DFT results

We ran r2SCAN+rVV10 on C$_6$H$_8$Li$_2$O$_4$ (space group P$\bar{1}$) and found that its bulk modulus is 16 GPa. When Ca2 Cl2 Cu1 O2 (space group I4/mmm) is calculated with r2SCAN shifted to the HSE06 gap, the onset of direct absorption at 1 per μm is 3.74 eV, the calculated onset above band gap is 0.69 eV, the onset of direct absorption at 10 per μm is 3.82 eV, the direct absorption at 589 nm is 0.00 per μm and the efficiency of an ideal solar cell 0.5 μm thick by direct absorption is 0.3 %. We ran r2SCAN on intermetallic Zr$_3$TiMn$_8$ (space group P3m1) and found that its field gradient Vzz (Ti) is -0.82 ×10²¹ V/m², its field gradient's asymmetry (Ti) is 0.99, its quadrupole coupling size (Ti) is 4.92 MHz and its highest NQR line (Ti) is 0.944 MHz. We ran r2SCAN on intermetallic YAu$_2$Ga$_3$ (space group C2/m) and found that its mean Bader basin volume (Y) is 15.6 Å³, its mean Bader basin volume (Au) is 25.0 Å³ and its mean Bader basin volume (Ga) is 16.4 Å³. When lithium scandium protactinium selenide (Li$_2$ScPaSe$_4$) (space group P2/m) is calculated with r2SCAN, the states at Fermi level with spin-orbit coupling is 0.44 per eV per atom. We ran r2SCAN on intermetallic Ca$_2$Mg$_3$Ga$_4$ (space group Cmce) and found that its volume is 21.9 Å³ per atom. When L-SbOF (space group Pnma) is calculated with r2SCAN+rVV10, the elastic constant (C44) is 18.6 GPa, the elastic constant (C55) is 16.2 GPa and the elastic constant (C66) is 19.6 GPa. We ran r2SCAN+U on C1 Co1 K1 O7 P1 (space group P$\bar{1}$) and found that its mean Bader charge (K) is 0.91 e, its mean Bader charge (Co) is 1.76 e, its mean Bader charge (C) is 2.36 e, its mean Bader charge (P) is 3.87 e and its mean Bader charge (O) is -1.27 e. When SrHfF6 (space group P21/c) is calculated with r2SCAN, the bulk over shear modulus is 2.91, the longitudinal sound speed is 3.91 km/s, the transverse sound speed is 1.90 km/s, the mean sound speed is 2.13 km/s, the Debye temperature is 252 K and the minimum lattice thermal conductivity is 0.67 W/(m K). When iron cobalt aluminum boride (Fe$_2$CoAl$_2$B$_2$) (space group Cmmm) is calculated with r2SCAN, the states at the Fermi level per eV per atom of its element (Fe 3d) is 0.50, the states at the Fermi level per eV per atom of its element (Co 3d) is 0.25, the states at the Fermi level per eV per atom of its element (Al 3p) is 0.10 and the states at the Fermi level per eV per atom of its element (B 2p) is 0.12. We ran r2SCAN+rVV10 on AgTeS (space group P1) and found that its mean Bader basin volume (Ag) is 20.4 Å³, its mean Bader basin volume (Te) is 27.9 Å³ and its mean Bader basin volume (S) is 24.1 Å³. We ran r2SCAN on H1 O8 Rb3 Se2 (space group C2/c) and found that its mean Bader charge (Rb) is 0.90 e, its mean Bader charge (H) is 0.63 e, its mean Bader charge (Se) is 2.93 e and its mean Bader charge (O) is -1.15 e.